Simulation summary

Compound & Space group & Theory & Remark & Calculated band gap [eV] \\
\hline
FrYMnSe₃ & Cmcm & HSE06 & - & 3.00 \\
Sr₈As₃PBr₄ & R3̄m & HSE06 & - & 2.08 \\
KZr₂Te₄ & C2/m & r2SCAN+rVV10 & - & 0.00 \\
RhPt₂Al₄ & R3̄m & r2SCAN & - & 0.00 \\
RuPS & P2₁ & HSE06 & - & 1.79 \\
PuFeZn₂H₈ & P3̄m1 & HSE06 & - & 0.00 \\
LiTbSe2 & R-3m & HSE06 & 4f levels left out & 2.30 \\
MgIn2Po4 & I-42m & HSE06 & - & 0.50 \\
CrP5O15 & P21/m & HSE06 & - & 1.51 \\
Ba₂CrSbO₆ & Fm3̄m & GW (G₀W₀@r2SCAN) & - & 2.66 \\
Ca2NiNb2O8 & C2/c & r2SCAN+U & - & 3.40 \\
Hf2Ni9Zn & P4/mmm & r2SCAN & - & 0.00 \\